First-principles data

La4Ni5PtMn2Si8 in I-42m; N12 (remark: doubtful: it includes the strain energy of another functional's geometry); ΔH_mix relative to La2Ni3MnSi4 (P-4m2) and La2Pt3MnSi4 (P-4m2) -13.98 meV per atom